Crystal  Space group  Case  Functional  Remark  Result
wurtzite GaN  P63mc  Ge on Ga's site next to In on Ga's site, charge +1, atom: N with 1 Ge at 1.86 Å, 2 Ga at 1.97 to 1.98 Å and 1 In at 2.14 Å, 1.9 Å from the defect  r2SCAN ΔSCF  such values missed their lab check  N 1s core-level shift relative to the perfect crystal 0.77 eV; initial-state N 1s binding-energy shift with respect to the pristine crystal 0.82 eV; screening contribution to the N 1s binding-energy shift with respect to the pristine crystal -0.05 eV
H loss from adsorbed CH3CH2I to give CH2CH2I* and H* on Mo(110) after preadsorption of 2.3 C5H5 per nm²  -  supercell area of 1.75 nm²  rev-vdW-DF2  this method missed its lab check on clean surfaces' barriers; the saddle is mainly another motion than the bond's breaking; further bonds break past the saddle  activation energy from the adsorbed reactant 0.14 eV
perovskite CaTiO3 with 1 Ca replaced by Pb in a supercell of 8 formula units  -  stress-relaxed, space-group Pm, pseudocubic cell edges a ≤ b ≤ c  PBEsol  the same calculation in PBEsol on the r2SCAN+rVV10 structure missed its lab check  ε_∞,aa 6.52; ε^∞_bb 6.42; cc component of the high-frequency dielectric tensor ε_∞ 6.40
H atom adsorbed on Ru(0001) at an I precoverage of 4.9 nm⁻²  -  supercell area of 1.02 nm²  r2SCAN+rVV10//rev-vdW-DF2  the same calculation in rev-vdW-DF2 missed its lab check on clean surfaces  ΔE_form, H2(g) reference -0.43 eV; adsorption energy penalty vs. the clean surface (positive = weaker binding) 0.29 eV
reaction Ru(acac)2(CO)2* → Ru(acac)(CO)2* + acac* on Al-terminated RuAl(100) precovered with 4.3 C2H5 per nm²  -  1.61 nm² cell, acac: acetylacetonate  harmonic transition-state theory on RPBE//rev-vdW-DF2  only an estimate, as no saddle converged; may be too fast, as any rise to the separated fragments isn't counted; the reactant is unbound in this method, so this means little  log10 of the forward rate coefficient in s⁻¹ at 200 °C 13.0; log10 of the forward rate coefficient in s⁻¹ at 300 °C 13.1; log10 of the forward rate coefficient in s⁻¹ at 400 °C 13.1
amorphous phase of In-Ga-Zn-O with 1:2:1 cation stoichiometry  -  O atom (bonded to 1 In, 1 Ga and 1 Zn; 2.05 Å from the defect) at interstitial H (charge +1; as a hydroxyl; nearest metals Ga at 2.5 Å, Zn at 2.5 Å, Zn at 2.6 Å, In at 2.8 Å and Ga at 3.0 Å)  LAK on r2SCAN geometries  such values missed their lab check; a learned potential made the glass; the sign means little, as η is near 1  ¹⁷O quadrupolar coupling constant C_Q 4.60 MHz
loss of one Cl atom from adsorbed RhCl(CO)2 to the Rh(111) surface, leaving Rh(CO)2* and Cl*, at a CH3 precoverage of 6.0 per nm²  -  supercell area of 1.01 nm²  harmonic transition-state theory on rev-vdW-DF2  this method missed its lab check on clean surfaces' barriers; the layer rearranges into a higher form than its reference, and a lower one may exist; the search may have missed a lower arrangement of the layer; any barrier to entering the layer is left out; may be too fast, as any rise to the separated fragments isn't counted  log10(reaction probability per collision from the gas) at 300 °C, site blocking by the layer ignored 0.0
gaseous IrH(PF3)4  -  10 Pa diluted in 100 Pa N2  unimolecular rate theory on CCSD(T)//PBE0-D3(BJ)  the same calculation in ωB97M-V missed its lab check on main-group rates  log10 of the upper-bound overall first-order rate of one-step unimolecular decomposition in s⁻¹ at 100 °C -2.5; log10 of the upper-bound overall first-order rate of one-step unimolecular decomposition in s⁻¹ at 200 °C 2.3